First-principles data

1L-HfOBr2 in the NbOI2-type phase, nonpolar reference, at the polar phase's lattice; PBEsol (remark: not checked against measurements; it has no polar well); energy relative to the polar form 0.0 meV per 8-atom cell
an NbOI2-type monolayer of NbOI2, at +4% strain along the metal-oxygen chain axis with the other axis held, in a form with no polar shift, on the polar form's lattice; PBEsol (remark: not checked against measurements); energy relative to the polar form 221.23 meV per 8-atom cell